{"compound": "ZrAs", "space_group": "R3m", "method": "r2SCAN meta-GGA", "mean interband ε2 from 800 to 2500 nm": 37}
{"compound": "Ni6GaAs", "space_group": "P4/mmm", "method": "r2SCAN meta-GGA", "magnetisation [T]": 0.060, "spin polarisation at Fermi level [%]": -50}